DFT results

crystal & symmetry & method & nearest Ir–P separation [Å] & d$_{min}$(P-P) [Å] \\
\hline
skutterudite IrP$_3$ & Im$\bar{3}$ & rev-vdW-DF2 & 2.360 & 2.255 \\